DFT results

Ga2At3 [No. 141] / DFT-PBEsol (remark: doubtful: the k-mesh, or the interpolation on it, may be too coarse) / average DOS within approximately ±0.2 eV of the Fermi level 0.137 states/eV per atom
Al3InSbAs3 [No. 156], +1.5% biaxial strain in the (10-10) plane / optB88-vdW / V/N 27.3 Å³/atom
Mg2AuCu3 [R-3m] / DFT-PBEsol / average DOS within approximately ±0.2 eV of the Fermi level 0.437 states/eV per atom / Hill shear modulus 42.21 GPa / aggregate Young's modulus Y (VRH) 112.2 GPa / C11 167.7 GPa / C12 78.30 GPa / C13 76.71 GPa
PbHfSr4O8 [No. 10] / DFT-r2SCAN / V/N 15.2 Å³/atom